When Ca2RuIr3Si4 [P-4m2] is calculated with DFT-LDA, the electronic density of states near the Fermi level (within about 0.4 eV) is 0.457 states/eV per atom.

We ran vdW-DF-cx on a neutral Zn-site vacancy (9-fold site) in Y3Zn4Al7 [P-1, #2] (supercell of 28 atoms) and found that its electronic density of states near the Fermi level (within about 0.4 eV) is 0.408 states/eV per atom.

When substitutional W on the Au site in L12 Au3Cu (1 in every 24 substituted) is calculated with TASK, the electronic density of states near the Fermi level (within about 0.4 eV) is 0.374 states/eV per atom.

When substitutional Au on the Cu site in L12 PdCu3 (doped with 8.33% gold) is calculated with DFT-LDA, the electronic density of states near the Fermi level (within about 0.4 eV) is 0.353 states/eV per atom.

We ran DFT-LDA on Zr substituting for Ti (site 1 of 2) in HfTi4Se8Te2 [P-3m1] (1 in 12) and found that its electronic density of states near the Fermi level (within about 0.4 eV) is 0.444 states/eV per atom.

We ran DFT-LDA on a neutral O vacancy (next to 1 Cu and 2 Ir) in IrCuO4 [I41md] (24-atom cell) and found that its electronic density of states near the Fermi level (within about 0.4 eV) is 0.631 states/eV per atom.

We ran hybrid DFT (HSE06) on substitutional Hg on the Ag site (site 1 of 2) in Ag3F8 [P21/c, #14] (doped with 16.7% mercury) and found that its electronic density of states near the Fermi level (within about 0.4 eV) is 0.110 states/eV per atom.

We ran AM05 on the neutral Ni self-interstitial in Ni2In2Bi [P3m1, #156] (supercell of 30 atoms) and found that its electronic density of states near the Fermi level (within about 0.4 eV) is 0.493 states/eV per atom.